First-principles data

* Fe4Ni3PtSi16 (space group P4/mmm): r²SCAN formation energy per atom -0.29 eV per atom